First-principles data

With LAK on r²SCAN geometries, we obtain for an O atom (bonded to 3 In and 1 Zn; 3.28 Å from the defect) at an O vacancy (charge +2; the missing O was bonded to 3 In and 1 Zn; nearest metals In at 2.1 Å, Zn at 2.5 Å, In at 2.6 Å, In at 2.6 Å and In at 3.5 Å) in amorphous In-Zn oxide (In:Zn = 1:1) (remark: such values missed their lab check; a learned potential made the glass; includes a lasting rearrangement of the glass) a ¹⁷O C_Q of 2.62 MHz.

Calculations on the reaction Mo-[C3H7Si]* + MoCl5 → Mo-MoCl4* + [C3H7Si]Cl at a full inhibitor layer of trichloro(propyl)silane (bound by Si(nPr)Cl3 → SiC3H7* + 3 Cl*; 2.0 per nm²) on clean Mo(110) surface (1.54 nm² supercell, gas pressure 10 Pa) with transition-state theory on rev-vdW-DF2//r²SCAN+rVV10 (remark: not checked against measurements; its electronic state is in doubt; other bonds change too; with estimated vibrations) yield an E<sub>A</sub> (Arrhenius) for volatile product desorption at 400 °C of 1.68 eV and a log10 of the first-order rate constant for desorption of the gaseous product in s⁻¹ at 400 °C of 6.3.

With r²SCAN+rVV10, we obtain for a 2-atom W cluster on chlorinated monoclinic HfO2(-111), with 2.3 terminal Cl and 6.9 bridging Cl per nm² (putative ground state, reactive adsorption included) (remark: this method missed its lab check; may include a change of the surface itself; it reacts with the surface, and a lower structure may well be missing) an E<sub>b</sub> = [n E<sub>adatom</sub>/slab − E<sub>cluster</sub>/slab − (n − 1) E<sub>slab</sub>]/n of 0.54 eV, a formation energy per metal atom (reference: bulk metal) of 4.34 eV and a mean adsorption energy per atom relative to free atoms (positive = exothermic) of 4.02 eV.

Calculations on the reaction AlClF2* → AlF2* + Cl* on Al-terminated γ-TiAl(110) with RPBE//rev-vdW-DF2 yield a barrier height from the adsorbed reactant to the transition state of 0.48 eV and an E<sub>a</sub>,app (from the gas-phase reactant) of -1.11 eV.

Calculations on Li4RhH5 in I4/mmm (r2SCAN structure) with LAK yield a ρ₀λ product along a (constant mean free path approximation) of 19.7 ×10⁻¹⁶ Ω m², a c-axis ρ₀λ figure of merit in the constant-mean-free-path approximation of 15.8 ×10⁻¹⁶ Ω m² and a ratio λ/⟨σ⟩ of mean free path to direction-averaged conductivity (constant λ) of 18.2 ×10⁻¹⁶ Ω m².

Calculations on the reaction Ru(MeCp)2(g) + 17/2 CH3OH(g) → Ru(s) + 17/2 CO(g) + 12 CH4(g) with RPBE//rev-vdW-DF2 (remark: this method missed its lab check, putting depositions too far uphill) yield a ΔE<sub>elec</sub> of reaction of -2.16 eV, a reaction free energy at 200 °C with each gas at 1 bar of -10.70 eV, a reaction free energy at 300 °C with each gas at 1 bar of -12.22 eV and a reaction free energy at 400 °C with each gas at 1 bar of -13.73 eV.

With DFT-r2SCAN, we obtain for an O atom (bonded to 1 In and 2 Ga; 3.32 Å from the defect) at an O vacancy (charge +2; the missing O was bonded to 3 Ga; nearest metals Ga at 1.8 Å, Ga at 2.1 Å, Ga at 2.3 Å, In at 2.8 Å and Ga at 3.3 Å) in amorphous multicomponent oxide with In, Ga and Zn cations in a mole ratio of 1:4:1 (remark: such values missed their lab check; a learned potential made the glass; includes a lasting rearrangement of the glass) a ¹⁷O C_Q of 5.31 MHz and an EFG asymmetry parameter η of 0.64.

Calculations on the gas-phase dissociative electron attachment e⁻ + NsBu2 → CH3CH2CH(CH3)N⁻ + CH3CHCH2CH3 (parent molecule: di-sec-butylaminyl radical) with PBE0-D3(BJ)//ωB97X-D3(BJ) (remark: not checked against measurements) yield a thermochemical onset at 0 K of 2.77 eV.

With r²SCAN+rVV10 on rescaled rev-vdW-DF2 geometries, we obtain for a single Hf_Si defect 1.5 Å beneath the Si-terminated IrSi(011) surface (c > a > b cell setting) (remark: the same calculation in rev-vdW-DF2 missed its lab check on pure metals; a whole plane shifted sideways, so it may depend on the slab's size) a formation energy of substitutional Hf on the Si site (referenced to the elemental solids) of 0.52 eV.

Calculations on gaseous SnCl4(py) (name: tetrachloro(pyridine)tin) with binary-encounter-Bethe (BEB) theory on Hartree-Fock orbitals with an ωB97M-V threshold (remark: not checked against measurements) yield a Maxwellian-averaged ionization rate coefficient at an electron temperature of 2 eV of 4.1e-16 m³/s, a Maxwellian-averaged ionization rate coefficient at an electron temperature of 3 eV of 4.1e-15 m³/s, a Maxwellian-averaged ionization rate coefficient at an electron temperature of 5 eV of 3.1e-14 m³/s and a Maxwellian-averaged ionization rate coefficient at an electron temperature of 10 eV of 1.7e-13 m³/s.

Calculations on HfO<sub>2</sub> (polar orthorhombic, Pca2_1) with La on 6.25% of cation sites and O-site vacancies of which 1.56% of O sites are compensating and 3.12% uncompensated (at zero stress, single quasirandom Hf<sub>30</sub>La<sub>2</sub>O<sub>61</sub> supercell without domain walls, tensor axes: 1 long axis, 3 along P (P = 0 in fluorite)) with DFT-PBEsol (remark: not checked against measurements; the gap is narrow, which makes responses unsure) yield a piezoelectric stress constant e33 of -1.56 C/m2, a piezoelectric stress constant e31 of -1.35 C/m2, a piezoelectric stress constant e32 of -1.38 C/m2, a piezoelectric stress constant e15 of -0.19 C/m2 and a piezoelectric stress constant e24 of 0.67 C/m2.

With r²SCAN+rVV10, we obtain for a free-standing (101) film of 8 cation layers cut from polar orthorhombic (Pca21) Hf0.5Zr0.5O2 (polar axis c, Hf and Zr in alternate planes, at +3% biaxial strain, bare) (remark: not checked against measurements; it may have no barrier to the lower form; only metastable) an avg. bond length (cation layer no. 1 from the +P surface) of 2.039 Å, an avg. bond length (cation layer no. 2 from the +P surface) of 2.131 Å, an avg. bond length (cation layer no. 3 from the +P surface) of 2.132 Å, an avg. bond length (cation layer no. 4 from the +P surface) of 2.127 Å, an avg. bond length (cation layer no. 5 from the +P surface) of 2.145 Å and an avg. bond length (cation layer no. 6 from the +P surface) of 2.153 Å.

With r²SCAN+rVV10, we obtain for an ordinary Zn-O bond in the near-interface region of a-SiO<sub>2</sub> on a-InGaZnO<sub>4</sub>, model 2 (0.1 Å into the amorphous SiO2 from interface 1, total charge 0, reaction: Zn-O + H2 → Zn-H + H-O) (remark: one path at one site in one model; may include a change elsewhere in the stack; not checked against measurements) an initial-state energy relative to the isolated neutral site and gas-phase H<sub>2</sub> of 0.04 eV, a transition-state energy relative to the isolated neutral site and gas-phase H<sub>2</sub> of 1.51 eV and an energy change from the isolated neutral site and gaseous H<sub>2</sub> to the final state of 0.22 eV.

With r²SCAN ΔSCF on HSE06 geometries, we obtain for a Si atom (bonded to 3 O at 1.64 to 1.73 Å and 1 Al at 2.43 Å; 3.1 Å from the defect's centre; 0.4 Å into the amorphous Al2O3 from the interface) at an O vacancy with added H (charge -1; 1.2 Å into the amorphous Al2O3 from the interface) in a stack of bilayer of a-Al<sub>2</sub>O<sub>3</sub> on top of a-SiO<sub>2</sub> (remark: atoms' shifts narrowly missed their lab check; one small model of the interface; atoms move off their sites; the frozen core made Si's shifts 12% too large in test molecules) a Si 2p core-level shift relative to the same atom in the defect-free structure of -1.82 eV.

With ωB97M-V//ωB97X-D3(BJ), we obtain for the gas-phase dissociation TiCpBr3⁺ → TiBr3⁺ + Cp (remark: not checked against measurements) a reaction energy for dissociation at 0 K of 2.70 eV.

With r²SCAN+rVV10, we obtain for a near-interface N dangling bond back-bonded to three Al atoms in Al<sub>2</sub>O<sub>3</sub>/Al<sub>0.25</sub>Ga<sub>0.75</sub>N(0001) (1.1 Å into the Al0.25Ga0.75N from interface 2, the N face, (000-1), of Al0.25Ga0.75N against Al2O3, total charge 0, reaction: N• + H2 → N-H + H) (remark: one path at one site in one model; the start was held apart, and is no minimum; the H2 is bound to the site; the released atom ends up bonded, not free; not checked against measurements) a total-energy change from initial to final state of -0.66 eV.